Computed values

Calculations on the reaction [C2H3O2]* + Mo(CO)6 → [C2H3O2]Mo(CO)5* + CO at a full inhibitor layer of acetic acid (bound by AcOH + OH* → C2H3O2* + H2O; 3.4 per nm²), less one molecule per cell, on a-SiO2 slab with 4.1 surface OH per nm² (1.45 nm² supercell, gas pressure 10 Pa) with transition-state theory on ωB97M-V//r²SCAN+rVV10 (remark: not checked against measurements; one patch of a glass that a learned potential made; the slab has a lower form; with estimated vibrations) yield a log10 of the net rate per site in s⁻¹, ignoring competing reactions (150 °C) of -9.0, a log10 of the net rate per site in s⁻¹, ignoring competing reactions (250 °C) of -7.2 and a log10 of the net rate per site in s⁻¹, ignoring competing reactions (350 °C) of -5.9.